DFT results

* NH-terminated TiN(111) (1 ML of NH on the sites of the next N layer), Cl atom (in Cl3Ti; bonded to Ti; accepting an H bond from N; Cl-Ti 2.43 Å) of the adsorbed product of the step N-H* + TiCl4 → N-TiCl3* + HCl, surface coverage 1.08 nm⁻²: r2SCAN on r2SCAN+rVV10 geometries (remark: an idealized termination; the product may have lower forms) Bader charge of Cl (ground state) -0.67 e, Bader charge of Cl (with the core hole, counting its charge) 0.00 e, adsorbate's gain of Bader electrons with the core hole (which overstates the charge transfer) 0.54
* single Cl atom inserted into amorphous Ti35Si22N43, in one cell, at the most stable site, with nearby atoms Ti 2.47, Ti 2.51, N 2.54, Ti 2.57, Ti 2.65, N 2.78, Ti 3.04 Å away: DFT-r2SCAN (remark: a most stable site has a host atom moved to another place, and a lower one may have been missed; a learned potential made the glass) Bader charge of Cl -0.76 e, rough partial volume of Cl 9.9 Å³, change in the cell's magnetic moment on adding Cl 2.79 μB, largest displacement of a host atom (one of Si) 1.85 Å
* AlN(10-10) with one NH2 adsorbed at each top-layer Al site and one H at each top-layer N site, Cl atom (in Cl3Hf; bonded to Hf; accepting an H bond from N; one of 3 alike) of the adsorbed product of the step N-H* + HfCl4 → N-HfCl3* + HCl, surface coverage 1.08 nm⁻²: r2SCAN on r2SCAN+rVV10 geometries (remark: the product may have lower forms) Bader charge of Cl (ground state) -0.70 e, Bader charge of Cl (with the core hole, counting its charge) 0.04 e, adsorbate's gain of Bader electrons with the core hole (which overstates the charge transfer) 0.18, range of the initial-state Cl 2p3/2 shifts over the like atoms (highest less lowest) 0.27 eV
* Ir(111) with a quarter monolayer of O adsorbed at fcc hollows in a (2×2) pattern, Cl atom (bonded to Cl) of intact adsorbed Cl2, surface coverage 0.98 nm⁻²: r2SCAN on r2SCAN+rVV10 geometries (remark: at best metastable, as a reacted form is lower) Bader charge of Cl (ground state) -0.18 e, Bader charge of Cl (with the core hole, counting its charge) 0.06 e, adsorbate's gain of Bader electrons with the core hole (which overstates the charge transfer) 0.96
* clean RuAl(110) surface, Cl atom (bonded to Si, and to Ru of the surface; one of 2 alike) of intact adsorbed SiH2Cl2, surface coverage 1.00 nm⁻²: r2SCAN on r2SCAN+rVV10 geometries (remark: at best metastable, as a reacted form is lower) Bader charge of Cl (ground state) -0.75 e, Bader charge of Cl (with the core hole, counting its charge) -0.15 e, adsorbate's gain of Bader electrons with the core hole (which overstates the charge transfer) 0.47
* bare Si(111), with adatoms and rest atoms (2×2), Cl atom (bonded to Si of the surface) of reacted HfCl4 (split into Cl3Hf (on Si) and Cl (on Si)), coverage 0.65 per nm²: r2SCAN on r2SCAN+rVV10 geometries (remark: the real surface's full reconstruction is left out; other products may be lower) Bader charge of Cl (ground state) -0.76 e, Bader charge of Cl (with the core hole, counting its charge) -0.04 e, adsorbate's gain of Bader electrons with the core hole (which overstates the charge transfer) 0.23
* bare Cu(111), Cl atom (bonded to 3 Cu of the surface; one of 2 alike) of reacted Cl2 (split into 2 × Cl (on Cu)), coverage 1.14 per nm²: r2SCAN on r2SCAN+rVV10 geometries (remark: other products may be lower) Bader charge of Cl (ground state) -0.54 e, Bader charge of Cl (with the core hole, counting its charge) -0.03 e, adsorbate's gain of Bader electrons with the core hole (which overstates the charge transfer) 0.52
* bare a-InGaZnO4, Cl atom (bonded to 2 Zn of the surface) of reacted Cl2 (split into Cl (on Zn) and Cl (on O and Zn)), surface coverage 0.86 nm⁻²: r2SCAN on r2SCAN+rVV10 geometries (remark: one small patch, and a learned potential made the glass; other products may be lower) Bader charge of Cl (ground state) -0.57 e, Bader charge of Cl (with the core hole, counting its charge) 0.09 e, adsorbate's gain of Bader electrons with the core hole (which overstates the charge transfer) 0.29
* F-terminated monoclinic HfO2(001) (7.6 bridging F/nm²), Cl atom (bonded to Hf of the surface) of reacted SiMe3Cl (split into C3H9Si (on O) and Cl (on Hf)), surface coverage 0.95 nm⁻²: r2SCAN on r2SCAN+rVV10 geometries (remark: one of several forms of this termination; the surface is metastable, as it has a lower form; other products may be lower) Bader charge of Cl (ground state) -0.65 e, Bader charge of Cl (with the core hole, counting its charge) 0.07 e, adsorbate's gain of Bader electrons with the core hole (which overstates the charge transfer) 0.23
* clean α-Al2O3(0001), Cl atom (bonded to Ta; Cl-Ta 2.36 Å) of intact adsorbed TaCl5, surface coverage 0.73 nm⁻²: r2SCAN on r2SCAN+rVV10 geometries Bader charge of Cl (ground state) -0.50 e, Bader charge of Cl (with the core hole, counting its charge) 0.07 e, adsorbate's gain of Bader electrons with the core hole (which overstates the charge transfer) 0.22
* dried a-SiO2 with strained, exposed Si atoms and 1.4 free OH groups per nm², Cl atom (in Cl3Hf; bonded to Hf; one of 3 alike) of reacted HfCl4 (split into Cl3Hf (on O) and Cl (on Si)), surface coverage 0.69 nm⁻²: r2SCAN on r2SCAN+rVV10 geometries (remark: one small patch, and a learned potential made the glass; the surface is metastable, as it has a lower form; other products may be lower) Bader charge of Cl (ground state) -0.59 e, Bader charge of Cl (with the core hole, counting its charge) 0.12 e, adsorbate's gain of Bader electrons with the core hole (which overstates the charge transfer) 0.13, range of the initial-state Cl 2p3/2 shifts over the like atoms (highest less lowest) 0.06 eV
* cubic AlNi3 (Pm-3m), one Cl atom captured by the Al monovacancy, Cl coordinated by 12 Ni: DFT-r2SCAN (remark: run without spin, though r2SCAN would give the crystal moments) Bader charge of Cl -0.54 e, Bader volume of Cl 13.7 Å³
* 4H-SiC(0001) surface with one OH bonded to each topmost Si atom, Cl atom (in ClMoO2; bonded to Mo) of the adsorbed product of the step O-H* + MoO2Cl2 → O-MoO2Cl* + HCl, surface coverage 1.02 nm⁻²: r2SCAN on r2SCAN+rVV10 geometries (remark: an idealized termination; the product may have lower forms) Bader charge of Cl (ground state) -0.55 e, Bader charge of Cl (with the core hole, counting its charge) 0.11 e, adsorbate's gain of Bader electrons with the core hole (which overstates the charge transfer) 0.22
* Mo(110), with half a layer of O in threefold hollows (2×1), Cl atom (bonded to 3 Mo of the surface) of the adsorbed product of the step HfCl4 → HfCl3* + Cl*, coverage 0.89 per nm²: r2SCAN on r2SCAN+rVV10 geometries (remark: the product may have lower forms) Bader charge of Cl (ground state) -0.54 e, Bader charge of Cl (with the core hole, counting its charge) -0.03 e, adsorbate's gain of Bader electrons with the core hole (which overstates the charge transfer) 0.53
* bare Co(0001) surface, Cl atom (in Cl2Si; bonded to Si, and to Co of the surface) of reacted SiHCl3 (split into Cl2Si (on Co), H (on Co) and Cl (on Co)), surface coverage 1.19 nm⁻²: r2SCAN on r2SCAN+rVV10 geometries (remark: other products may be lower) Bader charge of Cl (ground state) -0.71 e, Bader charge of Cl (with the core hole, counting its charge) -0.09 e, adsorbate's gain of Bader electrons with the core hole (which overstates the charge transfer) 0.72
* bare Ru(0001) surface, Cl atom (bonded to Hf, and to Ru of the surface; one of 3 alike) of intact adsorbed HfCl4, surface coverage 0.99 nm⁻²: r2SCAN on r2SCAN+rVV10 geometries Bader charge of Cl (ground state) -0.59 e, Bader charge of Cl (with the core hole, counting its charge) -0.03 e, adsorbate's gain of Bader electrons with the core hole (which overstates the charge transfer) 0.58, range of the initial-state Cl 2p3/2 shifts over the like atoms (highest less lowest) 0.21 eV
* β-Si3N4(0001) surface with 6.0 NH2 and 6.0 NH groups per nm², Cl atom (in Cl3Hf; bonded to Hf; accepting an H bond from N; one of 2 alike) of the adsorbed product of the step N-H* + HfCl4 → N-HfCl3* + HCl, surface coverage 0.67 nm⁻²: r2SCAN on r2SCAN+rVV10 geometries (remark: the product may have lower forms) Bader charge of Cl (ground state) -0.71 e, Bader charge of Cl (with the core hole, counting its charge) 0.04 e, adsorbate's gain of Bader electrons with the core hole (which overstates the charge transfer) 0.23, range of the initial-state Cl 2p3/2 shifts over the like atoms (highest less lowest) 0.21 eV
* clean NiSi(010) slab (Miller indices referred to the Pnma cell with b shortest), Cl atom (bonded to Si of the surface) of reacted PCl3 (split into Cl2P (on Ni and Si) and Cl (on Si)), surface coverage 0.89 nm⁻²: r2SCAN on r2SCAN+rVV10 geometries (remark: the thin slab distorts; the surface is metastable, as it has a lower form; other products may be lower) Bader charge of Cl (ground state) -0.76 e, Bader charge of Cl (with the core hole, counting its charge) -0.08 e, adsorbate's gain of Bader electrons with the core hole (which overstates the charge transfer) 0.40
* Al3Sc (Pm-3m), Cl trapped at a vacancy of Al, Cl next to 8 Al and 4 Sc: DFT-r2SCAN Bader charge of Cl -1.01 e, Bader volume of Cl 21.0 Å³
* clean Si-Co-Si trilayer-terminated CoSi2(111), Cl atom (bonded to Ta; Cl-Ta 2.36 Å) of intact adsorbed TaCl5, surface coverage 0.91 nm⁻²: r2SCAN on r2SCAN+rVV10 geometries (remark: at best metastable, as a reacted form is lower) Bader charge of Cl (ground state) -0.53 e
* clean NiAl(110) surface, Cl atom (bonded to Mo, and to Al of the surface; Cl-Mo 2.46 Å, Cl-surface Al 2.31 Å; one of 2 alike) of intact adsorbed MoOCl4, surface coverage 1.08 nm⁻²: r2SCAN on r2SCAN+rVV10 geometries (remark: may be in another magnetic state; at best metastable, as a reacted form is lower) Bader charge of Cl (ground state) -0.70 e, Bader charge of Cl (with the core hole, counting its charge) -0.09 e, adsorbate's gain of Bader electrons with the core hole (which overstates the charge transfer) 0.61, range of the initial-state Cl 2p3/2 shifts over the like atoms (highest less lowest) 0.06 eV
* cubic Al2Pt (Fm-3m), Cl_i defect, chlorine in its most stable position, adjacent to 3 Pt and 4 Al, with off-site displacement of host Al: DFT-r2SCAN Bader charge of Cl -0.70 e, Bader volume of Cl 19.2 Å³
* hydroxylated (-111) face of monoclinic-phase ZrO2 bearing 4.5 bridging OH groups per square nanometer, Cl atom (bonded to Zr of the surface; accepting 2 H bonds from O) of reacted HCl (split into Cl (on Zr) and H (on O)), surface coverage 0.75 nm⁻²: r2SCAN on r2SCAN+rVV10 geometries (remark: other products may be lower) Bader charge of Cl (ground state) -0.74 e, Bader charge of Cl (with the core hole, counting its charge) 0.02 e, adsorbate's gain of Bader electrons with the core hole (which overstates the charge transfer) 0.23
* bare hexagonal La2O3(0001), Cl atom (in ClMoO2; bonded to Mo) of the adsorbed product of the step MoO2Cl2 → MoO2Cl* + Cl*, coverage 0.83 per nm²: r2SCAN on r2SCAN+rVV10 geometries (remark: the product may have lower forms) Bader charge of Cl (ground state) -0.52 e
* cubic RuSi (Pm-3m), Cl_i defect, Cl at its preferred site, with 2 Si and 4 Ru in its coordination shell: DFT-r2SCAN Bader charge of Cl -1.05 e, Bader volume of Cl 13.6 Å³
* bare Rh(111) surface, Cl atom (bonded to Si, and to Rh of the surface) of intact adsorbed SiCl2, surface coverage 1.01 nm⁻²: r2SCAN on r2SCAN+rVV10 geometries (remark: at best metastable, as a reacted form is lower) Bader charge of Cl (ground state) -0.65 e, Bader charge of Cl (with the core hole, counting its charge) -0.08 e, adsorbate's gain of Bader electrons with the core hole (which overstates the charge transfer) 0.73
* Si0.5Ge0.5(100)-(2×1) with the dangling bond of every dimer atom saturated by one H, Cl atom (in Cl2HMoO; bonded to Mo; one of 2 alike) of reacted MoO2Cl2 (split into Cl2HMoO (with H from the slab, on Ge) and O (on Si)), surface coverage 0.82 nm⁻²: r2SCAN on r2SCAN+rVV10 geometries (remark: one random arrangement of the alloy; other products may be lower; less sure, as electrons probably drifted into a level that the hole pulls down) Bader charge of Cl (with the core hole, counting its charge) 0.10 e, adsorbate's gain of Bader electrons with the core hole (which overstates the charge transfer) 0.44
* bare W(110) surface, Cl atom (in Cl3MoO; bonded to Mo, and to 3 W of the surface) of the adsorbed product of the step MoOCl4 → MoOCl3* + Cl*, surface coverage 0.88 nm⁻²: r2SCAN on r2SCAN+rVV10 geometries (remark: not fully relaxed in its magnetic state; the product may have lower forms) Bader charge of Cl (ground state) -0.62 e, Bader charge of Cl (with the core hole, counting its charge) -0.11 e, adsorbate's gain of Bader electrons with the core hole (which overstates the charge transfer) 0.61
* cubic ZnSe (F-43m), chlorine replacing selenium at the intrinsic stacking fault on the (111) plane, net charge +1 e: DFT-r2SCAN Bader charge of Cl (on the site nearest the fault plane) -0.68 e, distance from Cl to its nearest atom (on the site nearest the fault plane) 2.629 Å, Bader charge of Cl (far from the fault) -0.67 e, distance from Cl to its nearest atom (far from the fault) 2.629 Å
* single Cl atom inserted into amorphous TaN, in one cell, at the most stable site, with nearby atoms Ta 2.45, Ta 2.53, N 2.58, N 2.74, Ta 2.75, N 2.76, Ta 2.78 Å away: DFT-r2SCAN (remark: a learned potential made the glass) Bader charge of Cl -0.71 e, rough partial volume of Cl 6.9 Å³, largest displacement of a host atom (one of N) 0.27 Å